DFT results

Mo4NO48P7Zr8 [#1] / HSE06 / theoretical bandgap energy: 4.69 eV
Dy2Fe14Al3 [R-3m] / r2SCAN (remark: 4f levels left out) / theoretical bandgap energy: 0.00 eV
Mg7O12PbZn4 [#156] / r2SCANh / theoretical bandgap energy: 2.42 eV
NbGe [Fm-3m] / r2SCAN / theoretical bandgap energy: 0.00 eV